formula; symmetry; case; theory; remark; surface energy σ [J/m2]; experiment
ThCu2Si2; I4/mmm; (100) surface, 8.2 Å film; DFT-PBEsol; -; 1.8; -
ordered AlP0.6As0.4; R3m; (11-20) face, 5.9 Å slab; MACE-MPA-0 (machine-learned potential); -; 0.7; -
CdZn4S5; R3m; (11-20) surface, 3.8 Å film; DFT-PBEsol; -; 0.4; -
rutile GeO2; P42/mnm; (100) face, 4.4 Å slab; DFT-PBEsol; -; 1.0; -
CoCrSi2; P21; (100) face, 13.7 Å slab; MACE-MPA-0 (machine-learned potential); -; 2.4; -
ordered Cd0.5Zn0.5Te; I-42d; (110) face, 11.1 Å slab; DFT-PBEsol; -; 0.3; -
GeZrO4; Cmmm; (010) face, 6.7 Å slab; r2SCAN+rVV10; doubtful: it includes the strain energy of another functional's geometry; 1.2; -
ordered Ba0.5Sr0.5ZnOS; Amm2; (010) face, 7.7 Å slab; PET-OMat-S (machine-learned potential); -; 0.6; -
Co3Cu; I4/mmm; (100) surface, 3.5 Å film; DFT-PBEsol; -; 2.4; -
InGa2P3; Cmc21; (110) face, 7.8 Å slab; PBEsol+D3; doubtful: it includes the strain energy of another functional's geometry; 0.9; -
ZrTiNbN3; Imm2; (010) surface, 8.8 Å film; rev-vdW-DF2; doubtful: it includes the strain energy of another functional's geometry; 1.6; -
SnO2; P42/nmc; (100) face, 14.4 Å slab; DFT-r2SCAN; doubtful: it includes the strain energy of another functional's geometry; 1.2; -
ordered Sc0.75In0.25N; R-3m; (11-20) face, 4.8 Å slab; PET-MAD-S 1.6 (machine-learned potential); -; 2.9; -
stishovite (SiO2); P42/mnm; (001) face, 9.4 Å slab; DFT-r2SCAN; -; 3.0; SiO2 (amorphous, fused silica): mean surface energy = 0.3 J/m² (approximate, solid-vapour)
Ni; Fm-3m; (311) face, 11.4 Å slab; DFT (LDA); -; 2.9; Ni (Fm-3m): mean surface energy = 1.9 J/m² (solid-vapour, near melting point)
beta-LiPb; Pm-3m; (110) surface, 7.4 Å film; DFT-PBE; -; 0.4; -
InI; Cmcm; (010) face, 12.4 Å slab; SCAN; doubtful: it includes the strain energy of another functional's geometry; 0.1; -
Hf3As2S3; P-62m; (10-10) surface, 18.5 Å film; DFT-PBE; doubtful: it includes the strain energy of another functional's geometry; 1.4; -
PtRu2GaAl2; Cmmm; (100) face, 10.6 Å slab; DFT-PBEsol; doubtful: it includes the strain energy of another functional's geometry; 2.2; -
CoNiGe2Si2; R-3m; (11-20) surface, 7.7 Å film; DFT-PBEsol; -; 1.4; -
Ru2GaBi; P21; (001) face, 10.1 Å slab; DFT-PBE; doubtful: it includes the strain energy of another functional's geometry; 0.6; -
δ-Ni2Si; -; (010) face, 3.7 Å slab; DFT-PBE; doubtful: it includes the strain energy of another functional's geometry; 2.0; -
Sr2CN2Cl2; C2/m; (010) face, 10.6 Å slab; DFT-PBEsol; -; 0.5; -
Co2Al3; C2/m; (100) surface, 14.8 Å film; DFT-PBEsol; doubtful: the cells may differ in a second way, such as a distortion that only some of them made, so their differences needn't come from the stated change; 1.0; -